Computed values

PBE run on SrV2Rh2 (Fddd) finished: lattice parameter along the a axis = 5.829 Å, cell length b = 10.79 Å, c = 12.98 Å
rev-vdW-DF2 run on Si3C2Sn (P3m1), under 2 GPa (remark: doubtful: the k-mesh, or the interpolation on it, may be too coarse) finished: DOS near E_F (about ±0.2 eV) = 0.309 states/eV per atom
PET-MAD-S 1.6 (machine-learned potential) run on Nb3CN2 (P-3m1) finished: V/N = 11.1 Å3/atom
PBEsol run on WTi3C4 (R-3m), +1.6% biaxial strain in the (10-10) plane, other dimensions held finished: DOS near E_F (about ±0.2 eV) = 0.275 states/eV per atom, energy difference ΔE with respect to the unstrained lattice = 10.90 meV per atom, average in-plane normal stress (+ tensile, − compressive) = 10.75 GPa